Simulation summary

| Formula | Space group | Functional | Energy offset between the first and second valence bands [eV] |
|---|---|---|---|
| Pr3CCl5 | C2/c, #15 | r2SCAN+rVV10 | 0.00 |